DFT results

Zr2CoIr3In2 (C222); HSE (remark: without LO-TO splitting); top optical phonon 257 cm⁻¹
InAl4Sb5 (I-4m2); GGA-PBEsol (remark: without LO-TO splitting); top optical phonon 328 cm⁻¹